DFT results

[r²SCAN+U and HSE06] In2 Ni1 O6 Sn1 in #146: elastic constant (C15) = -1.4 GPa
[HSE] C4H6FN3Zn in I-42d: electronic permittivity = 2.52, refractive index = 1.59, birefringence = 0.011, reflectance below the gap = 0.052, electronic polarisability = 11.5 Å³ per formula unit